Calculated properties

monoclinic InGaSe3 [P21/m, monoclinic] by rVV10 → theoretical lowest direct bandgap 0.504 eV